DFT results

At the r²SCAN+U level, CrMnGd2O6 in P21/c shows an average volume of gadolinium atoms by Bader partitioning of 13.8 Å³, an average volume of chromium atoms by Bader partitioning of 7.5 Å³, an average volume of manganese atoms by Bader partitioning of 7.6 Å³ and an average volume of oxygen atoms by Bader partitioning of 11.9 Å³.
According to r2SCAN, Co17Sm2H3 in R-3m has an average volume of samarium atoms by Bader partitioning of 16.4 Å³, an average volume of cobalt atoms by Bader partitioning of 11.8 Å³ and an average volume of hydrogen atoms by Bader partitioning of 3.9 Å³.
According to r2SCAN, Al8Co2Yb in Pbam has an average volume of ytterbium atoms by Bader partitioning of 16.5 Å³, an average volume of cobalt atoms by Bader partitioning of 31.0 Å³ and an average volume of aluminum atoms by Bader partitioning of 11.7 Å³.
At the r2SCAN level, AlZnPt2 in P4/mmm shows an average volume of platinum atoms by Bader partitioning of 20.7 Å³, an average volume of zinc atoms by Bader partitioning of 10.2 Å³ and an average volume of aluminum atoms by Bader partitioning of 5.3 Å³.
According to r2SCAN, V6Au in R-3 has an average volume of vanadium atoms by Bader partitioning of 12.6 Å³ and an average volume of gold atoms by Bader partitioning of 21.0 Å³.
At the r²SCAN+rVV10 level, AgHg2O5N in Pnma shows an average volume of silver atoms by Bader partitioning of 18.6 Å³, an average volume of mercury atoms by Bader partitioning of 20.1 Å³, an average volume of nitrogen atoms by Bader partitioning of 5.0 Å³ and an average volume of oxygen atoms by Bader partitioning of 12.4 Å³.
At the r2SCAN level, NiCo5 in Cmmm shows an average volume of cobalt atoms by Bader partitioning of 10.7 Å³ and an average volume of nickel atoms by Bader partitioning of 11.0 Å³.
At the r²SCAN+rVV10 level, SrCaCu2 in R3m shows an average volume of strontium atoms by Bader partitioning of 29.1 Å³, an average volume of calcium atoms by Bader partitioning of 30.9 Å³ and an average volume of copper atoms by Bader partitioning of 26.6 Å³.
At the r2SCAN level, wolframite TaInO4 shows an average volume of indium atoms by Bader partitioning of 11.4 Å³, an average volume of tantalum atoms by Bader partitioning of 9.2 Å³ and an average volume of oxygen atoms by Bader partitioning of 13.0 Å³.
According to r²SCAN+U, Mn6O5F7 in P1 has an average volume of manganese atoms by Bader partitioning of 8.3 Å³, an average volume of oxygen atoms by Bader partitioning of 13.3 Å³ and an average volume of fluorine atoms by Bader partitioning of 12.4 Å³.
At the r²SCAN+rVV10 level, PtHgCl6 in C2/c shows an average volume of mercury atoms by Bader partitioning of 21.4 Å³, an average volume of platinum atoms by Bader partitioning of 14.1 Å³ and an average volume of chlorine atoms by Bader partitioning of 26.0 Å³.
According to r²SCAN+rVV10, Bi3Rh2Ca3 in Cmcm has an average volume of calcium atoms by Bader partitioning of 14.9 Å³, an average volume of rhodium atoms by Bader partitioning of 26.9 Å³ and an average volume of bismuth atoms by Bader partitioning of 34.1 Å³.
At the r²SCAN+rVV10 level, TiC5H5Cl3 in P21/m shows an average volume of titanium atoms by Bader partitioning of 8.8 Å³, an average volume of carbon atoms by Bader partitioning of 11.0 Å³, an average volume of hydrogen atoms by Bader partitioning of 6.2 Å³ and an average volume of chlorine atoms by Bader partitioning of 33.1 Å³.
At the r2SCAN level, Sr2Cu2NpS5 in C2/m shows an average volume of strontium atoms by Bader partitioning of 18.7 Å³, an average volume of copper atoms by Bader partitioning of 13.2 Å³, an average volume of neptunium atoms by Bader partitioning of 18.7 Å³ and an average volume of sulfur atoms by Bader partitioning of 26.9 Å³.
According to r²SCAN+U, Ni2Fe3W(PO4)6 in R3 has an average volume of nickel atoms by Bader partitioning of 10.4 Å³, an average volume of iron atoms by Bader partitioning of 7.4 Å³, an average volume of tungsten atoms by Bader partitioning of 9.8 Å³, an average volume of phosphorus atoms by Bader partitioning of 2.8 Å³ and an average volume of oxygen atoms by Bader partitioning of 15.0 Å³.
According to r²SCAN+U, SnMnZnO4 in Imma has an average volume of zinc atoms by Bader partitioning of 11.5 Å³, an average volume of manganese atoms by Bader partitioning of 9.5 Å³, an average volume of tin atoms by Bader partitioning of 10.0 Å³ and an average volume of oxygen atoms by Bader partitioning of 13.4 Å³.
At the r²SCAN+U+rVV10 level, Cu(OH)Cl in P21/c shows an average volume of copper atoms by Bader partitioning of 9.9 Å³, an average volume of oxygen atoms by Bader partitioning of 12.4 Å³, an average volume of hydrogen atoms by Bader partitioning of 2.1 Å³ and an average volume of chlorine atoms by Bader partitioning of 25.8 Å³.
According to r2SCAN, Ag2Sr4N in I4/mmm has an average volume of strontium atoms by Bader partitioning of 22.6 Å³, an average volume of silver atoms by Bader partitioning of 51.9 Å³ and an average volume of nitrogen atoms by Bader partitioning of 21.0 Å³.
At the r²SCAN+rVV10 level, UK2Te3 in C2/m shows an average volume of potassium atoms by Bader partitioning of 22.4 Å³, an average volume of uranium atoms by Bader partitioning of 23.4 Å³ and an average volume of tellurium atoms by Bader partitioning of 51.9 Å³.
According to r2SCAN, MgNb5Ru6 in Immm has an average volume of magnesium atoms by Bader partitioning of 4.9 Å³, an average volume of niobium atoms by Bader partitioning of 13.2 Å³ and an average volume of ruthenium atoms by Bader partitioning of 19.2 Å³.
At the r²SCAN+rVV10 level, AuCdRbSe2 in Cmme shows an average volume of rubidium atoms by Bader partitioning of 29.0 Å³, an average volume of cadmium atoms by Bader partitioning of 19.3 Å³, an average volume of gold atoms by Bader partitioning of 27.6 Å³ and an average volume of selenium atoms by Bader partitioning of 33.3 Å³.
According to r2SCAN, Zn3PtCa in Cmcm has an average volume of calcium atoms by Bader partitioning of 13.9 Å³, an average volume of platinum atoms by Bader partitioning of 28.0 Å³ and an average volume of zinc atoms by Bader partitioning of 17.0 Å³.
According to r2SCAN, AuPtMgLa in R3m has an average volume of lanthanum atoms by Bader partitioning of 21.9 Å³, an average volume of magnesium atoms by Bader partitioning of 6.6 Å³, an average volume of platinum atoms by Bader partitioning of 31.3 Å³ and an average volume of gold atoms by Bader partitioning of 29.8 Å³.
At the r2SCAN level, BaB2S6 in Cmce shows an average volume of barium atoms by Bader partitioning of 27.3 Å³, an average volume of boron atoms by Bader partitioning of 3.5 Å³ and an average volume of sulfur atoms by Bader partitioning of 26.5 Å³.
At the r2SCAN level, Hf2N in R-3m shows an average volume of hafnium atoms by Bader partitioning of 17.3 Å³ and an average volume of nitrogen atoms by Bader partitioning of 11.8 Å³.
According to r2SCAN, RaSrAl4O8 in Imm2 has an average volume of radium atoms by Bader partitioning of 28.5 Å³, an average volume of strontium atoms by Bader partitioning of 16.7 Å³, an average volume of aluminum atoms by Bader partitioning of 3.5 Å³ and an average volume of oxygen atoms by Bader partitioning of 17.2 Å³.
At the r²SCAN+rVV10 level, HfTe2S6 in C2/m shows an average volume of hafnium atoms by Bader partitioning of 12.4 Å³, an average volume of tellurium atoms by Bader partitioning of 19.1 Å³ and an average volume of sulfur atoms by Bader partitioning of 28.1 Å³.
According to r2SCAN, ReLu2C2 in Pnma has an average volume of lutetium atoms by Bader partitioning of 13.8 Å³, an average volume of rhenium atoms by Bader partitioning of 21.7 Å³ and an average volume of carbon atoms by Bader partitioning of 13.7 Å³.
According to r²SCAN+rVV10, Cs8Br4Cl3 in C2/m has an average volume of cesium atoms by Bader partitioning of 44.2 Å³, an average volume of bromine atoms by Bader partitioning of 47.9 Å³ and an average volume of chlorine atoms by Bader partitioning of 42.2 Å³.
At the r²SCAN+U level, WK2CsF6 in P21/c shows an average volume of cesium atoms by Bader partitioning of 36.5 Å³, an average volume of potassium atoms by Bader partitioning of 19.9 Å³, an average volume of tungsten atoms by Bader partitioning of 14.6 Å³ and an average volume of fluorine atoms by Bader partitioning of 16.8 Å³.
At the r2SCAN level, NpCeS3 in Pnma shows an average volume of cerium atoms by Bader partitioning of 19.8 Å³, an average volume of neptunium atoms by Bader partitioning of 20.6 Å³ and an average volume of sulfur atoms by Bader partitioning of 26.2 Å³.
At the r2SCAN level, trigonal Ga3Pu shows an average volume of plutonium atoms by Bader partitioning of 21.2 Å³ and an average volume of gallium atoms by Bader partitioning of 18.8 Å³.